Computed values

At the PBEsol+SOC level, Eu2BiSb2 in Immm shows a net spin moment of 2.71 μB per atom.
According to r2SCAN, CoAlRuCu in I4/mmm has a net spin moment of 0.61 μB per atom.
According to MS1, tetragonal LiNi5 in P4/mmm, no. 123 has a net spin moment of 0.58 μB per atom.
According to HSE06, rhombohedral ZnCo4Cr3 in R-3m, no. 166 (remark: doubtful: the cell isn't fully relaxed) has a net spin moment of 2.30 μB per atom.
According to r2SCAN, Ti3Ta2NbFe3Ru3 in Cmm2 has a net spin moment of 0.23 μB per atom.
At the HSE06+D3(BJ) level, 1T-Gd2CCl2 shows a net spin moment of 2.80 μB per atom.
At the PBEsol+SOC level, cubic Cu3Ti in Pm-3m, no. 221 shows a net spin moment of 0.24 μB per atom.
At the N12 level, trigonal HfCrAs2 in P-3m1, no. 164 (under biaxial strain of +1% in the (0001) plane) shows a net spin moment of 0.00 μB per atom.
According to MS-B86bl, cubic FeZrSr2O6 in Fm-3m, no. 225 has a net spin moment of 0.20 μB per atom.
According to PBEsol, orthorhombic WTi3O8 in Immm, no. 71 has a net spin moment of 0.07 μB per atom.
According to SCAN+rVV10, cubic CoRhFeSi in F-43m, no. 216 (uniaxially strained by +2% along [001], zero transverse strain) has a net spin moment of 1.39 μB per atom.
According to r2SCAN+rVV10, cubic PbMn3 in Fm-3m, no. 225 (lattice fixed to that of Mn3Ge) has a net spin moment of 1.78 μB per atom.